r2SCANh gives beta-Ga₂O₃ (C2/m, no. 12) a theoretical band gap of 3.9 eV. When it is measured, the band gap is 4.8 eV.
PBE predicts that the (10-10) surface of 2H-SiC (P63mc) (16.1 Å film, hydrogen-capped) has an electron affinity of 2.4 eV.
PBEsol predicts that the (010) surface plane of orthorhombic Cd2 Te3 Zn1 (Imm2, no. 44) (20.2 Å film) has a mean distance to the nearest neighbour of 2.686 Å, a distance between the film's outermost nuclei of 18.23 Å and a shortest distance between two atoms of 2.606 Å.
PBE gives a slab cut parallel to the (0001) plane of Cu3 Sn1 (about 8 Å thick, with Ga for the outermost Sn) a density of states within about 0.2 eV of the Fermi level of 0.451 states/eV per atom.
PBEsol gives Cl substituting for O (site 3 of 3) in KLaTi2O6 (P4/mmm) (8.33% Cl) a lattice constant a of 3.912 Å, a lattice constant c of 8.158 Å, a mean distance from the doped site to its 2 nearest neighbours of 2.364 Å and a change in volume per atom of 5.647 %.
vdW-DF-cx gives InBP2 (R3m) a volume of 18 Å³/atom.
SevenNet-l3i5 (machine-learned potential) gives the (110) surface plane of TiO₂-B (10.7 Å film) a surface energy of 0.6 J/m2. In experiments on TiO2 (rutile, P42/mnm), the mean surface energy is 2.2 J/m² (anhydrous surface).
LDA predicts that AsP3 (R-3m) (remark: doubtful: differences from other cells or methods may come from unequal k-meshes, smearings or other settings) has a shear modulus (Hill average) of 53.08 GPa, a Young's modulus (Hill average) of 125.2 GPa, an elastic constant C11 of 166.2 GPa, an elastic constant C12 of 55.95 GPa, an elastic constant C13 of 31.56 GPa and an elastic constant C33 of 72.94 GPa.